- ZrPd5Al4 [P4/mmm]: r²SCAN modulus of rigidity 54.3 GPa, E-modulus 147 GPa, Poisson's ratio 0.35, ρ 8.11 g/cm³, bulk modulus (K) 164 GPa, A^U 1.8
- LaMgCoAl2 [P4/mmm, no. 123]: r²SCAN resistivity × MFP, worst axis 105 ×10⁻¹⁶ Ω m²
- K2CaCu2Cl6 [C2/m, no. 12]: r2SCAN+rVV10 shifted to the HSE06 gap refractive index at 589 nm for light polarized along c 1.71, refractive index along the b axis at 589 nm 1.72, refractive index n at 589 nm for polarisation normal to (100) 1.75
- D022 NbPd3: r²SCAN B0 217 GPa
- Sr2MnMoN4 [Pmmn, no. 59]: r²SCAN splitting between the top valence band and the next same-spin band 0.49 eV
- C22H16O2 [Pc, no. 7]: r2SCAN+rVV10 volume 9 Å³/atom
- PuGa [Immm, no. 71]: r²SCAN average Bader charge of Pu 0.86 e, average Bader charge of Ga -0.86 e
- C20H14ClNO3 [P-1, no. 2]: r2SCAN+rVV10 electric field gradient Vzz at N -7.53 ×10²¹ V/m², EFG asymmetry parameter η at the N site 0.24, magnitude of the N quadrupole coupling constant 3.72 MHz, N NQR frequency ν_NQR (highest line) 3.01 MHz, electric field gradient Vzz at Cl 34.6 ×10²¹ V/m², EFG asymmetry parameter η at the Cl site 0.12